DFT results

| Formula | Space group | Case | Functional | Result |
|---|---|---|---|---|
| Co2Cu2Ni | C2/m | - | r2SCAN+rVV10 | density of states within about 0.4 eV of the Fermi energy 0.719 states/eV per atom; spin polarization around the Fermi energy -61.17 %; largest on-site spin moment 1.980 μ_B; mixing enthalpy with respect to I4/m Co₄Ni and I4/m Cu₄Ni 96.21 meV atom⁻¹ |
| Mg2C | Fm-3m | Se substituting for Mg, 1 in 32 | GW (G0W0@HSE06) | computed width of the largest electronic gap close to E_F 0.972 eV; computed highest occupied to lowest unoccupied eigenvalue gap 0.972 eV |
| PdCuGaO₄ | Imma | - | CAM-B3LYP | computed width of the largest electronic gap close to E_F 3.694 eV; computed highest occupied to lowest unoccupied eigenvalue gap 3.694 eV |
| Sb₄Te₃ | R-3m | Y-on-Sb substitution (YSb) (6-fold site), 1 in 16 | r2SCAN+SOC | substitution energy E_sub -3.66 eV |